Computed values

| formula | theory | remark | result |
|---|---|---|---|
| a-Ta0.44Hf0.32Y0.24O2.1 | r2SCAN+rVV10 | a learned potential made the glass; this method failed its lab check; its conductivities tend to be low | k_AF (T = 300 K) 0.800 W/(m K); thermal diffusivity κ/(ρc) at 300 K 0.330 mm²/s |
| a-Ge0.22Sb0.2Te0.33Se0.25 | r2SCAN+rVV10 | a learned potential made the glass | mass density 5.34 g/cm^3 |